| Formula | Case | Theory | Remark | Result |
|---|---|---|---|---|
| CH3NH2* dissociation to CH3NH* + H* at the (0001) surface of ruthenium | - | optB88-vdW//rev-vdW-DF2 | the same calculation in rev-vdW-DF2 missed its lab check | forward activation barrier from the adsorbed reactant 1.25 eV; TS energy vs. gas-phase reactant -0.13 eV |
| Si3H8* → SiH3SiH2SiH2* + H* on Si-terminated CoSi2(111) with 16.1 Si/nm² preadsorbed | 1.12 nm² cell | RPBE//rev-vdW-DF2 | the reactant is unbound in this method, so this means little | forward activation barrier from the adsorbed reactant 0.72 eV |
| the reaction SiF3* → SiF2* + F* on Si-terminated C54-TiSi2(111) | - | r2SCAN+rVV10//rev-vdW-DF2 | the same calculation in rev-vdW-DF2 missed its lab check; the top lies below the separated reactants or products | forward activation barrier from the adsorbed reactant 0.52 eV |
| reaction Si(CH3)3(N(C(CH3)(NCH3))(CH3))* → Me-amd* + Si(CH3)3* on Ir(111) | Me-amd: N,N'-dimethylacetamidinate | optB88-vdW//rev-vdW-DF2 | the same calculation in rev-vdW-DF2 missed its lab check | forward activation barrier from the adsorbed reactant 0.80 eV; TS energy vs. gas-phase reactant -1.15 eV |
| elementary step *CuO → *Cu + *O on Cu(111) | - | optB88-vdW//rev-vdW-DF2 | the same calculation in rev-vdW-DF2 missed its lab check; the saddle has no imaginary mode on a rigid slab | forward activation barrier from the adsorbed reactant 0.08 eV |
| surface reaction cyclo[CH(O)CHCHCHCH](a) → CHCHCHCHCHO(a) on the Mo(110) facet | - | RPBE//rev-vdW-DF2 | - | forward activation barrier from the adsorbed reactant 0.79 eV |
| reaction Ti(CH3CH(CH3)O)2* → Ti(CH3CH(CH3)O)(CH3C(CH3)O)* + H* on Al-terminated γ-TiAl(110) | - | r2SCAN+rVV10//rev-vdW-DF2 | the same calculation in rev-vdW-DF2 missed its lab check; the energy of spin polarization is rev-vdW-DF2's; the barrier may be too low, as DFT didn't follow the whole path; the slab's lower magnetic state isn't used | forward activation barrier from the adsorbed reactant 0.91 eV |
| reaction Al(dmap)Cl* → AlCl* + dmap* on Al-terminated θ-CuAl2(001) | dmap: 1-dimethylamino-2-propoxide | RPBE//rev-vdW-DF2 | DFT didn't follow the whole path | forward activation barrier from the adsorbed reactant 1.42 eV |
| CO* → C* + O* on Al/Rh-terminated RhAl(110) | - | rev-vdW-DF2 | this method missed its lab check | forward activation barrier from the adsorbed reactant 2.69 eV; TS energy vs. gas-phase reactant 0.81 eV |
| Al(CH3)Cl2* → Al(CH3)Cl* + Cl* on Al/Sc-terminated Al3Sc(111) | - | optB88-vdW//rev-vdW-DF2 | the same calculation in rev-vdW-DF2 missed its lab check | forward activation barrier from the adsorbed reactant 0.06 eV; TS energy vs. gas-phase reactant -1.67 eV |
| loss of one H atom from adsorbed MoO(OH)Cl2 to the surface, forming MoO2Cl2* and H*, on Si-terminated MoSi2(112) in the tetragonal phase | - | r2SCAN+rVV10//rev-vdW-DF2 | the same calculation in rev-vdW-DF2 missed its lab check | forward activation barrier from the adsorbed reactant 1.37 eV |
| the reaction Al(CH3)3F* → Al(CH3)3* + F* on Al-terminated RuAl(100) | - | optB88-vdW//rev-vdW-DF2 | the same calculation in rev-vdW-DF2 missed its lab check | forward activation barrier from the adsorbed reactant 0.41 eV |